Calculated properties

rev-vdW-DF2//r2SCAN+rVV10 predicts that the reaction OH* + phenol → OPh* + H2O (surface group's replacement) on OH-terminated α-cristobalite SiO₂(101) with 4.9 OH nm⁻² as single silanols (lateral cell size 1.63 nm²) (remark: not checked against measurements) has an energy of adsorption of the unreacted species (exothermic taken as negative) of -0.88 eV, a net energy change from isolated reactants to isolated products of -0.01 eV, a ΔE_rxn (separated reactants → separated products, best site found) of -0.12 eV, an energy of the adsorbed products relative to the separated reactants, prior to desorption of -0.38 eV and a volatile by-product desorption energy of 0.37 eV.